Simulation summary

| crystal | symmetry | system | functional | volume [Å³ per atom] |
|---|---|---|---|---|
| SiCl<sub>3</sub> | R-3, No. 148 | -0.8% biaxial strain in the (0001) plane | rev-vdW-DF2 | 28.0 |
| Cu<sub>5</sub>Ge | R32, No. 155 | +1.5% uniaxial strain along [11-20] | HSE06 | 12.5 |
| ordered Cd<sub>0.6</sub>Hg<sub>0.4</sub>S<sub>0.2</sub>Se<sub>0.8</sub> | R3m, No. 160 | - | r2SCAN | 28.5 |
| ordered MgCd<sub>0.25</sub>Hg<sub>0.75</sub>LaIn | P-43m, No. 215 | - | PET-OMat-S (machine-learned potential) | 26.5 |
| C<sub>2</sub>HgN<sub>2</sub>Se<sub>2</sub> | C2/m, No. 12 | at 2 GPa | rev-vdW-DF2 | 19.4 |
| Nb<sub>3</sub>Si<sub>2</sub> | P4/mbm, No. 127 | - | r2SCAN | 15.8 |
| GaAlNSb | Pm, No. 6 | - | r2SCAN | 18.3 |
| NbW<sub>4</sub>Mo<sub>2</sub> | Cm, No. 8 | -1.5% biaxial strain in the (001) plane | SevenNet-0 (machine-learned potential) | 16.3 |